Simulation summary

1. O-vacancy defect near the interface between SiO2 and Si(110), 2.6 Å into the amorphous SiO2 from interface 1, total charge 0, reaction: Si-Si + a free H atom → Si• + H-Si, or a bridge of H: DFT-r2SCAN (remark: one path at one site in one model; not checked against measurements) energy of the initial state relative to the neutral site alone and an isolated H atom 0.05 eV, final-state energy relative to the neutral site and a free H atom -1.10 eV
2. an O vacancy near the interface of HfO2/SiO2 on Si0.75Ge0.25(001) strained to Si, 2.6 Å into the amorphous SiO2 from interface 1, the upper (001) face of Si0.75Ge0.25 against SiO2, total charge 0, reaction: among the atoms of Si-Si + a free H atom, a step that breaks Si-H and forms Si-Si and Si-H: HISS (remark: one path at one site in one model; the start was held apart, and is no minimum; not checked against measurements) energy of the initial state relative to the neutral site alone and an isolated H atom -0.37 eV
3. an O vacancy near the interface of SiO2 on the polar faces of GaN, 6.1 Å into the amorphous SiO2 from interface 1, the Ga face, (0001), of GaN against SiO2, total charge 0, reaction: Si-Si + a free H atom → Si• + H-Si, or a bridge of H: DFT-r2SCAN (remark: one path at one site in one model; the start was held apart, and is no minimum; not checked against measurements) energy of the initial state relative to the neutral site alone and an isolated H atom -0.09 eV